Simulation summary

Formula & System & Functional & Remark & q_Bader(attacked Zn) [e] & Bader charge on the leaving O atom [e] \\
\hline
Zn₂SiO₄ glass & reaction Zn-O + CH3OH → Zn-OCH3 + H-O of one molecule with one Zn-O bond, at one 2.05 Å bond picked for a low transition state and for a low product, with the attacked Zn bonded to 4 O, and the leaving O to 1 Si and 2 Zn at angles of 121° and 122° to the bond, before the molecule comes & r2SCAN+rVV10 & a learned potential made the glass & 1.37 & -1.47 \\